Computed values

Sr on Ga's site in β-Ga2O3 (space group C2/m) (charge 0, spin 1/2, on the Ga site with 6 O at a mean 2.00 Å, about C1 symmetry, nucleus: Ga with 4 O at 1.81 to 1.90 Å, 1.9 Å from the atom with the most spin) was studied in PBEsol on HSE06 geometries (remark: a lower, rearranged state exists), where its CQ(⁶⁹Ga) equals 21.3 MHz and its Voronoi spin population of the atom equals -0.002 electrons.